Simulation summary

r2SCAN meta-GGA run on amorphous-phase InGaZnO4, O atom (bonded to 2 Ga and 1 Zn; 2.18 Å from the defect) at interstitial H (charge +1; as a hydroxyl; nearest metals Ga at 2.5 Å, In at 2.6 Å, In at 2.8 Å, Zn at 2.8 Å and Ga at 2.8 Å) (remark: such values missed their lab check; a learned potential made the glass) finished: quadrupole coupling C_Q of ¹⁷O = -3.11 MHz, field-gradient asymmetry η = 0.54